Calculated properties

amorphous InGaZnO4 (a-InGaZnO4), Ga atom (bonded to 4 O and 1 H; to 4 O without the defect; 1.77 Å from the defect) at an O vacancy holding two H (charge +2; as one H on metal and a hydroxyl; the missing O was bonded to 2 Ga and 1 Zn; nearest metals Ga at 2.0 Å, Zn at 2.1 Å, Ga at 2.5 Å, Ga at 3.1 Å and In at 3.4 Å)
functional: HSE06 on r2SCAN geometries
remark: such values missed their lab check; a learned potential made the glass
quadrupole coupling C_Q of ⁷¹Ga: -16.2 MHz

anatase-phase TiO2 in which 2 Sc and 2 Ta replace Ti atoms in a cell of 8 formula units, lowest-energy configuration found, relaxed to zero stress, space group P-1, parent anatase axes with a ≤ b
functional: DFT-LDA
remark: the same calculation in PBEsol on the r2SCAN+rVV10 structure missed its lab check
optical permittivity along a: 5.87
optical permittivity along b: 5.66
optical permittivity along c: 5.25

α-cristobalite SiO2(101) with 4.9 single silanols per nm², etch step (*O)3SiH + HCl(g) → (*O)2SiHCl + *OH (HCl breaking the Si-O back bond), 1.63 nm² cell
functional: transition-state theory on HSE06-D3(BJ)//r2SCAN+rVV10 with a CCSD(T) cluster correction
remark: r2SCAN+rVV10 missed its lab check on barriers
log10 of the rate of crossing the barrier in s⁻¹ (from the gas at 1 Torr, per free site, 25 °C): -19.5
log10 of the rate of crossing the barrier in s⁻¹ (from the gas at 1 Torr, per free site, 250 °C): -10.1
log10 of the rate of crossing the barrier in s⁻¹ (from the gas at 1 Torr, per free site, 600 °C): -5.1
log10 of the rate constant of crossing the barrier in s⁻¹ (from the adsorbed state, 25 °C): -17.1
log10 of the rate constant of crossing the barrier in s⁻¹ (from the adsorbed state, 250 °C): -4.6
log10 of the rate constant of crossing the barrier in s⁻¹ (from the adsorbed state, 600 °C): 2.0

Al(CH3CH(CH2)CH3)2(CH2CHCH2) adsorbed on Al/Rh-terminated RhAl(110)
functional: detailed balance with unit sticking on optB88-vdW//rev-vdW-DF2
remark: the same calculation in rev-vdW-DF2 missed its lab check on binding energies; a bond is so stretched that an adsorbate may be little more than its pieces
log10 of the desorption rate constant in s⁻¹ (200 °C): -8.7
log10 of the desorption rate constant in s⁻¹ (300 °C): -3.9
log10 of the desorption rate constant in s⁻¹ (400 °C): -0.5

(0001) GaN capped with Al2O3, O atom (bonded to 3 Al at 1.73 to 1.89 Å; 2.2 Å from the defect's centre; 3.0 Å into the amorphous Al2O3 from the interface at the Ga face (0001) of GaN) at an O vacancy (charge 0; 3.6 Å into the amorphous Al2O3 from the interface at the Ga face (0001) of GaN) in a stack
functional: HSE06 ΔSCF
remark: atoms' shifts narrowly missed their lab check; one small model of the interface; the glass has partly ordered
core-level O 1s binding-energy shift (relative to the mean line inside the amorphous Al2O3 without the defect): -0.70 eV

rutile TiO2 with 2 La_Ti and 1 V_O per 8-f.u. cell, lowest-energy configuration found, relaxed to zero stress, space group P1, ideal rutile axes with a ≤ b, single domain at 0 K and constant strain
functional: DFT-LDA
remark: the same calculation in r2SCAN+rVV10 missed its lab check; the rutile cell is probably only metastable; the rutile cell is partly reconstructed; undoped rutile TiO2 comes out much too soft
mean static permittivity: 22.9
static permittivity along a: 21.5
static permittivity along b: 22.2
static permittivity along c: 24.9

Si46N32C26H28 model of a-SiCN:H at 21 at% H, one Xe atom, bottleneck in one cell, ring of 9 Si + 4 C + 5 N, center 1.3 Å from the closest atom of the pristine glass, closest contact d(Xe–H) = 2.36 Å
functional: transition-state theory on r2SCAN+rVV10
remark: not checked against measurements; the glass is a bond-switching model; uncertain by an order of magnitude or more; a real film may be far more permeable
log10 of the permeability in mol/(m s Pa) (that cell's, dilute gas, 25 °C): -95.9
log10 of the permeability in mol/(m s Pa) (that cell's, dilute gas, 200 °C): -65.8
log10 of the permeability in mol/(m s Pa) (that cell's, dilute gas, 400 °C): -50.6

*BF2 → *BF + *F over Rh(111)
functional: harmonic transition-state theory on rev-vdW-DF2
remark: this method missed its lab check on barriers
log10 of the forward rate constant in s⁻¹ (200 °C): 3.2
log10 of the forward rate constant in s⁻¹ (300 °C): 4.8
log10 of the forward rate constant in s⁻¹ (400 °C): 6.0
log10 of the backward rate constant in s⁻¹ (300 °C, per site at unit coverages): 9.1

Ti(OiPr)4 adsorbed on β-Si3N4(0001) with 6.0 NH2 and 6.0 NH per nm², intact molecule, surface coverage 0.67 nm^-2
functional: HSE06-D3//r2SCAN+rVV10
remark: not checked against measurements
adsorption energy (negative if bound): -1.13 eV

Ti(CH3CH(CH3)OH)(CH3CH(CH3)O)(NH2) adsorbed on N/Ti-terminated TiN(100)
functional: rev-vdW-DF2
net Bader charge on the adsorbate: 0.05 e
work function change on adsorption (one adsorbate per 1.34 nm²): -0.81 eV
highest harmonic wavenumber of the adsorbate: 3604 cm-1

Ge (Fd-3m) with Sb on 0.463% of the Ge sites (2.0×10²⁰ cm⁻³), periodic array of neutral dopants, at the undoped r2SCAN lattice, no spin-orbit coupling, conduction band edge taken at L
functional: LAK on r2SCAN geometries
remark: the same calculation in HSE06 missed its lab check; the sampled k-points may miss some valleys
rise of the absorption edge (undoped host with as many electrons in jellium): 0.168 eV
optical effective mass (undoped host with as many electrons in jellium): 0.151 m_e
unscreened plasma energy (undoped host with as many electrons in jellium): 1.36 eV

bare α-Al2O3(0001), N atom (bonded to H and 2 C, and to Al of the surface) of intact adsorbed HNMe2, coverage 0.73 per nm²
functional: r2SCAN+rVV10
bond length N-H: 1.02 Å
bond length N-C: 1.48 Å
bond length N-Al (to the surface): 1.96 Å
height above the adsorbate-free surface's top heavy atom: 2.3 Å

SiH2Cl2 on an otherwise clean Pt(111) surface, coverage 0.94 per nm², reacted: split into SiCl2 (on Pt) and 2 × H (on Pt), 2 Si-H bonds opened
functional: vdW-DF2
remark: the same calculation in r2SCAN+rVV10 missed its lab check
reactive adsorption energy from the gas (negative if exothermic): -1.74 eV

2×1 reconstruction of the clean Si(001) surface, reaction AsH2C(CH3)3(g) → AsHC(CH3)3* + H* (dissociative adsorption) at the two atoms of one dimer (bare Si and bare Si), periodic surface cell, 2.36 nm²
functional: HSE06-D3(BJ)//r2SCAN+rVV10
remark: not checked against measurements
adsorption energy before reaction (negative if bound): -1.73 eV
reaction energy (from the separated reactants to the product): -2.76 eV

an O vacancy near the interface of Al2O3 on cation-terminated In0.5Ga0.5As(001), 3.3 Å into the amorphous Al2O3 from interface 2, the lower cation-terminated (001) face of In0.5Ga0.5As against Al2O3, at a site bonded to 3 Al
functional: HSE
remark: one site in one model
net spin moment (charge state +2): 0.00 μB
shortest distance across the vacancy, Al-Al (charge state +2): 4.12 Å

an isolated pair of neutral Cd and Bi atoms, lowest electronic state found, spin-unrestricted
functional: scalar-relativistic r2SCAN
expectation value of S² (2.6 Å apart): 3.76
expectation value of S² (2.8 Å apart): 3.77